Calculated properties

According to PBE, In replacing Zn (site 3 of 4) in MgZn4O5 (space group R3m) (sublattice concentration 1/12) has a calculated max. energy gap near E_F of 0.561 eV and a calculated energy of the lowest unoccupied state relative to the highest occupied state of 0.000 eV. Experiment gives Zn0.8Mg0.2O (alloy, wurtzite, P63mc) an optical gap of 3.75 eV (film, 300 K, nominal composition, Mg fraction 0.1725 by EDX, Tauc plot of absorption). According to PBE, Cl substituting for N (site 1 of 4) in Hf6ZrN7 (space group C2/m) (14.3% Cl) has a DOS near E_F (about ±0.4 eV) of 0.305 states/eV per atom. At the HSE06 level, a sheet of In3GaTe2SeS shows an ionization potential of 6.2 eV. According to PBEsol, LiAlSi (space group P4/nmm) has a unit-cell parameter a of 3.976 angstrom, a lattice parameter c of 6.619 angstrom, a density of 1.968 g/cc, a mean nearest-neighbor separation of 2.579 angstrom and a separation of the closest pair of atoms of 2.542 angstrom. According to PBEsol, Ca2N (space group R-3m) has a DOS near E_F (about ±0.2 eV) of 0.300 states/eV per atom and an avg. Fermi velocity v_F of 4.583 10⁵ m/s. At the PBE level, the anti-CdI2-type Ti2O(11-20) surface (4.5 Å slab) shows a DOS near E_F (about ±0.2 eV) of 1.060 states/eV per atom. According to PET-OMAD-S (machine-learned potential), Na2Cd3Se2S2 (space group Cmm2) has a Voigt–Reuss–Hill shear modulus of 12.87 GPa, a Young's modulus E in the Hill approximation of 34.63 GPa, a highest Γ-point phonon frequency of the simulation cell of 324.6 cm-1 and an excess enthalpy over a mechanical mixture of P-43m Na2Cd3S4 and P-43m Na2Cd3Se4 of -0.285 meV per atom. According to PBE+D3(BJ), the (100) surface of rutile GeO2 (space group P42/mnm) (4.4 Å film) has an E_surf of 1.1 J/m². At the MACE-MPA-0 (machine-learned potential) level, Cu2PdSn (space group P2_1/m) shows a ΔE_f of -0.2 eV atom⁻¹. According to PBEsol, Sb replacing Zn in defect chalcopyrite ZnGa2S4 (sublattice concentration 1/5) has a total spin moment m_s of the cell of 0.996 μB and a maximum spin magnetic moment on a single atom of 0.219 μB. At the r2SCAN level, the Sn3Ge(11-20) surface (space group P3m1) (4.5 Å slab, dangling bonds saturated with H) shows a calculated E_gap of 2.5 eV. At the EAM (force field) level, Ta2WMo3 (space group Amm2) (remark: without LO-TO splitting) shows an ω_max(Γ) of 245 cm-1. According to LDA, C replacing O in Hf6O (space group P-31c) (C doping level: 25%) has a DOS near E_F (about ±0.4 eV) of 0.657 states/eV per atom. At the PBE+D3(BJ) level, S (space group C2) shows a Voigt–Reuss–Hill shear modulus of 9.29 GPa, a Young's modulus E in the Hill approximation of 23.41 GPa, a ν_VRH of 0.260, a v_L (polycrystal) of 3.579 km s⁻¹, a S-wave velocity of the polycrystalline material of 2.040 km s⁻¹ and an elastic Debye temperature θ_D of 234.5 K. When S (Fddd) is measured, the Young's modulus is 19.5 GPa. When S (amorphous, glassy) is measured, the Poisson's ratio is 0.379 (273 K). When S (orthorhombic, Fddd) is measured, the shear modulus is 5.3 GPa (single crystal, 298 K, isotropic aggregate value). When S (α, orthorhombic, Fddd) is measured, the Debye temperature is 250 K (40 K). At the HSE06 level, Ti replacing Al in ScAl2Ga3As6 (space group P31m) (sublattice concentration 1/6) shows a calculated max. energy gap near E_F of 1.351 eV, a calculated energy of the lowest unoccupied state relative to the highest occupied state of 0.239 eV and a maximum spin magnetic moment on a single atom of 0.045 μB. At the PBEsol level, the (100) surface of LaNiZnSi (space group Cmmm) (10.4 Å film) shows a calculated E_gap of 0.0 eV.